Computed values

crystal & symmetry & functional & result \\
\hline
Y2PtAu3Ga4 & P-4m2 & r2SCAN & density of states at the Fermi energy including spin-orbit interaction 0.45 per eV per atom \\
MgTaPd6 & P4/mmm & r2SCAN & density of states at the Fermi energy including spin-orbit interaction 0.30 per eV per atom \\
Hf2FeCoPt2Al2 & P-4m2 & r2SCAN & density of states at the Fermi energy including spin-orbit interaction 0.30 per eV per atom; E_coh (SOC) 5.64 eV atom⁻¹ \\
Sr6Sb2ON & Fm-3m & r²SCAN+rVV10 & density of states at the Fermi energy including spin-orbit interaction 0.22 per eV per atom \\
KTl2IrCl8 & P2/m & r²SCAN+rVV10 & density of states at the Fermi energy including spin-orbit interaction 0.36 per eV per atom \\
UAm6O12 & R-3 & r2SCAN & density of states at the Fermi energy including spin-orbit interaction 0.57 per eV per atom \\
MgPt6Zn8 & R-3 & r2SCAN & density of states at the Fermi energy including spin-orbit interaction 0.38 per eV per atom; E_coh (SOC) 3.43 eV atom⁻¹ \\
Hf2TaSe6 & C2/m & r²SCAN+rVV10 & density of states at the Fermi energy including spin-orbit interaction 0.30 per eV per atom \\